Calculated properties

LiAgNaTaTe4 (space group P222, orthorhombic), fixed LiAgCuTaTe4 cell; PBEsol; hole mass (harmonic mean over directions): 0.655 m_e
Al2GeSe (space group I-42d, tetragonal), -1.6% equibiaxial strain in (001); LDA; hole mass (harmonic mean over directions): 0.464 m_e
ordered AlSe0.25S0.75 (space group P1, triclinic), fixed Ga4SeS3 cell; LDA; hole mass (harmonic mean over directions): 0.465 m_e
cadmium gold fluoride CdAuF5 (space group P-1, triclinic), fixed CaAuF5 cell; r2SCAN; hole mass (harmonic mean over directions): 2.133 m_e; shear modulus (Hill average): 12.73 GPa; Young's modulus (Hill average): 31.83 GPa; Poisson's ratio (Hill average): 0.251; longitudinal speed of sound in a polycrystal: 2.600 km/s
C7H10O5 (space group P2_1, monoclinic), pressurized to 1.5 GPa; HSE06+D3(BJ) (remark: doubtful); hole mass (harmonic mean over directions): 5.800 m_e
Y2SnGeO7 (space group Cm, monoclinic); mBJ (remark: doubtful); hole mass (harmonic mean over directions): 4.508 m_e
FeN3O3Br (space group P6_3mc, hexagonal), pressurized to 2 GPa; vdW-DF-C09 (remark: doubtful); hole mass (harmonic mean over directions): 3.324 m_e
Mg6TiO8 (space group Fm-3m), +2% uniaxial strain along [001]; MS1; hole mass (harmonic mean over directions): 1.949 m_e